Simulation summary

PBE run on TaNbAl6 (space group Cmmm), neutral Nb-on-Ta antisite, under -0.75% of biaxial strain in the (010) plane ({001} on the underlying tetragonal axes), 32-atom cell, from the pure elements (remark: doubtful: it includes the strain energy of another functional's geometry) finished: formation energy = -0.44 eV
PET-OMat-S (machine-learned potential) run on WMoC (space group P3m1, #156), neutral interstitial W, 27-atom supercell, referenced to the pure elements finished: formation energy = 7.06 eV
r2SCAN run on gamma-MoC, neutral N in an interstitial position, supercell size: 36 atoms, chemical potential limit: Mo-rich finished: formation energy = 3.37 eV
LDA run on WMoSe2Te2 (space group P-6m2, #187), neutral interstitial W, 24-atom supercell, referenced to the pure elements (remark: doubtful: it includes the strain energy of another functional's geometry) finished: formation energy = 3.89 eV
PW91 run on Pb4SnS2Se3 (space group C2/m), neutral Pb vacancy (site 2 of 2), 30-atom cell, from the pure elements (remark: doubtful: it includes the strain energy of another functional's geometry) finished: formation energy = 2.20 eV
PET-OMat-S+D3(BJ) (machine-learned potential) run on Au2Pb (space group Fd-3m, #227), neutral Pb vacancy, supercell size: 24 atoms, chemical potential limit: Pb-rich finished: formation energy = 1.10 eV
PET-MAD-S 1.6 (machine-learned potential) run on YSc2AlN4 (space group P2/m), neutral N vacancy (next to 1 Al, 3 Sc and 2 Y), 32-atom cell, from the pure elements finished: formation energy = 4.08 eV
PBEsol run on In3Ga4P5As2 (space group Cm, #8), neutral P vacancy (site 3 of 5), 28-atom supercell, referenced to the pure elements (remark: doubtful: it includes the strain energy of another functional's geometry) finished: formation energy = 2.48 eV
MACE-MPA-0 (machine-learned potential) run on InTe, neutral Te vacancy in a sheet, supercell size: 36 atoms, chemical potential limit: Te-rich finished: formation energy = 2.01 eV
PET-OMat-S (machine-learned potential) run on GeSi5C5Sn (space group P3m1, #156), neutral Ge-on-C antisite defect (site 2 of 5), 36-atom supercell, referenced to the pure elements finished: formation energy = 1.71 eV
PBE+D3 run on ordered InSe0.5S0.5 (space group R3m, #160), neutral In vacancy (next to 1 In and 3 Se), 28-atom supercell, referenced to the pure elements (remark: doubtful: it includes the strain energy of another functional's geometry) finished: formation energy = 2.54 eV
MACE-MPA-0 (machine-learned potential) run on Nb, neutral N in an interstitial position, 32-atom supercell, referenced to the pure elements finished: formation energy = -2.67 eV
r2SCAN run on ordered ZnS0.5Se0.5 (space group P-4m2, #115), neutral Zn-on-Se antisite defect, 32-atom supercell, referenced to the pure elements finished: formation energy = 4.06 eV
PET-OMat-S (machine-learned potential) run on Mg2CdZnO4 (space group P3m1, #156), neutral Mg-on-Cd antisite defect, 32-atom supercell, referenced to the pure elements finished: formation energy = -3.41 eV
PBE+D3 run on LaAl2Ge2 (space group P-3m1, #164), neutral La vacancy, referenced to the elemental phases, 45 atoms per supercell, biaxial ε∥ = -1.5% in (0001) (remark: doubtful: it includes the strain energy of another functional's geometry) finished: formation energy = 2.74 eV
PW91 run on CrSi (space group P213), neutral Cr vacancy, 32-atom cell, Cr-rich (remark: doubtful: it includes the strain energy of another functional's geometry) finished: formation energy = 1.35 eV
PBE run on ordered W0.75Mo0.25O3 (space group Pmm2, #25), neutral O vacancy (site 1 of 5), 32-atom supercell, referenced to the pure elements finished: formation energy = 3.05 eV
LDA run on RhAl2 (space group P4/mmm), neutral Al vacancy, 24-atom cell, Al-rich (remark: doubtful: it includes the strain energy of another functional's geometry) finished: formation energy = 1.96 eV
MACE-MPA-0+D3(BJ) (machine-learned potential) run on InGa5Te6 (space group Cm), neutral In-on-Ga antisite (site 2 of 5), 36-atom cell, from the pure elements finished: formation energy = 0.31 eV
PBE run on TiTaNbC3 (space group P3m1, #156), neutral Ti-on-Nb antisite defect, 24-atom supercell, referenced to the pure elements finished: formation energy = -0.66 eV
PBE+D4 run on Bi3Te2Se (space group P3m1, #156), neutral Bi-on-Se antisite defect (3-fold site), 36-atom supercell, referenced to the pure elements (remark: doubtful: it includes the strain energy of another functional's geometry) finished: formation energy = 0.91 eV
r2SCAN run on InAlPSb (space group R3m, #160), neutral In vacancy, 28-atom supercell, referenced to the pure elements finished: formation energy = 4.13 eV
r2SCAN run on Ti6GaAl5 (space group C2/m, #12), neutral Al-on-Ti antisite defect (next to 6 Al, 2 Ga and 4 Ti), 36-atom supercell, referenced to the pure elements (remark: doubtful: it includes the strain energy of another functional's geometry) finished: formation energy = 0.30 eV
PBEsol run on RbMg4ScAs4 (space group P2/m, #10), neutral interstitial Sc, 30-atom supercell, referenced to the pure elements finished: formation energy = 0.78 eV